r2SCAN+rVV10 gives ZrO2 (polar orthorhombic Pca2₁) doped with Ni on 9.38% of the cation sublattice and charge-balanced by vacancies on 4.69% of O sites (unstressed, disorder represented by a single Zr29Ni3O61 quasirandom cell) (remark: not checked against measurements) a K_VRH of 179 GPa and a VRH shear modulus of 78 GPa.
r2SCAN+rVV10 gives Hf0.5Zr0.5O2 (polar orthorhombic Pca2₁) doped with Lu on 6.25% of the cation sublattice and charge-balanced by vacancies on 1.56% of O sites (unstressed, disorder represented by a single Hf15Zr15Lu2O63 quasirandom cell) (remark: not checked against measurements) a K_VRH of 217 GPa and a VRH shear modulus of 107 GPa.
r2SCAN+rVV10 gives ZrO2:Be (6.25 cat%) in the monoclinic P21/c phase with compensating V_O on 3.12% of sites (unstressed, disorder represented by a single Zr30Be2O62 quasirandom cell) (remark: not checked against measurements) a K_VRH of 191 GPa and a VRH shear modulus of 84 GPa.
r2SCAN+rVV10 predicts that polar orthorhombic (Pca21) Hf0.5Zr0.5O2 with S on 6.25% of the anion sites (stress-free, one quasi-random Hf16Zr16O60S4 cell) (remark: not checked against measurements) has a K_VRH of 205 GPa and a VRH shear modulus of 92 GPa.
HSE06 predicts that ferroelectric ZrO2 (space group Pca2_1) doped with yttrium at 12.5% of the cation sites in clusters of neighboring atoms and compensated by vacancies at 3.12% of the oxygen sites (relaxed lattice, Zr28Y4O62 simulation cell) (remark: not checked against measurements; the polar phase is strongly distorted) has a K_VRH of 201 GPa and a VRH shear modulus of 89 GPa.
PBEsol predicts that polar orthorhombic (Pca21) HfO2 with Ce on 12.5% of the cation sites (unstressed, disorder represented by a single Hf28Ce4O64 quasirandom cell) (remark: not checked against measurements) has a K_VRH of 214 GPa and a VRH shear modulus of 102 GPa.
HSE06 predicts that polar orthorhombic (Pca21) ZrO2 with Y on 6.25% of the cation sites, compensating vacancies on 1.56% of the O sites and uncompensated vacancies on 1.56% of the O sites (stress-free, one quasi-random Zr30Y2O62 cell) (remark: not checked against measurements) has a K_VRH of 201 GPa and a VRH shear modulus of 97 GPa.
HSE06 gives polar orthorhombic (Pca21) HfO2 with Ce on 9.38% of the cation sites (stress-free, one quasi-random Hf29Ce3O64 cell) (remark: not checked against measurements) a K_VRH of 215 GPa and a VRH shear modulus of 110 GPa.